M'-lutetium orthotantalate (space group P2/c), (1 0 -1) surface, terminated by O over LuTaO2; r²SCAN; outer atoms move out from slab middle (O) 0.23 Å
Hg0.109Mg0.891S (space group F-43m), randomly mixed alloy; r2SCAN+rVV10; volume 22.8 Å³/atom
monoclinic V3Te4 (space group C2/m), Sn as a dilute alloying solute; r²SCAN (remark: it replaces V; with a chemical potential of -0.92 eV for the replaced atom); heat of solution from its element 0.55 eV
rhombohedral Y4Se2S (space group R-3m), (10-11) surface, terminated by half a layer of S over Y; r2SCAN+rVV10; work function 3.20 eV
PdPt2Se6 (space group P-31m); r2SCAN+rVV10; theoretical layer band gap 1.23 eV; theoretical layer least direct gap 1.36 eV; theoretical layer band gap with spin-orbit coupling 1.05 eV
CrVO4-type indium orthophosphate, substitutional neodymium impurity at the indium site; r2SCAN with HSE06 band edges; zero phonon line (electron capture at charge +1) 3.61 eV; relaxation energy (electron capture at charge +1) 1.54 eV; mean phonon energy (electron capture at charge +1) 83 meV; classical barrier to nonradiative capture (electron capture at charge +1) 0.70 eV; emission peak if radiative (electron capture at charge +1) 2.07 eV; emission width at 300 K (electron capture at charge +1) 0.87 eV
orthorhombic BaYAgSe3 (space group Cmcm), silver vacancy defect; HSE06; transition level above valence band (0/-1) 0.03 eV; transition level below conduction band (0/-1) 2.04 eV
monoclinic Ca2CdI6 (space group C2/m); r2SCAN+rVV10; layer electron affinity 3.60 eV; layer thickness between outermost nuclei 3.60 Å; layer strain when freed 0.0 %; layer spacing in the crystal 6.98 Å; shortest contact between layers 4.23 Å
B-diniobium pentoxide (space group C2/c), substitutional molybdenum impurity at the niobium site; r2SCAN with HSE06 band edges; zero phonon line (hole capture at charge 0) 3.14 eV; relaxation energy (hole capture at charge 0) 0.77 eV; mean phonon energy (hole capture at charge 0) 83 meV; lower bound on the Huang Rhys factor (hole capture at charge 0) 9.3; classical barrier to nonradiative capture (hole capture at charge 0) 1.85 eV; emission peak if radiative (hole capture at charge 0) 2.38 eV
Sr2Ir4AlSi3 (space group P-4m2), (100) surface, ending in SrIr2AlSi over SrIr2Si2; r²SCAN; work function 3.71 eV
tetragonal Ho2Au2Sn (space group P42/mnm), (1 0 0) surface, terminated by 2 Au over Ho; r²SCAN; work function 3.88 eV
tetragonal Ca6MgAl (space group I4/mmm), (1 0 1) surface, terminated by Ca over Mg and, on the other side, terminated by Ca over Ca and Al; r²SCAN; mean surface energy 0.64 J/m²; mean tensile surface stress averaged over directions 0.5 N/m
monoclinic Ga2Te5 (digallium pentatelluride) (space group Cc), tellurium vacancy defect, crystallographic site 4a located at 0.0, 0.24, 0.73; HSE06 (remark: further charges may be stable); transition level above valence band (+2/0) 0.09 eV; transition level below conduction band (+2/0) 1.15 eV
Zn0.75Mg0.25V2O4 (space group I41/a), randomly mixed alloy; HSE06; theoretical band gap 2.78 eV
C15 LaNi2 (space group Fd-3m), dilute Mg solute; r²SCAN (remark: it replaces La); heat of solution at saturation -0.14 eV; change of volume -9.7 Å³ per solute atom
ZrAg2 (space group I4/mmm), (110) surface, ending in ZrAg2 over ZrAg2; r²SCAN; outer atoms move out from slab middle (Ag) 0.07 Å; outer atoms move out from slab middle (Zr) -0.11 Å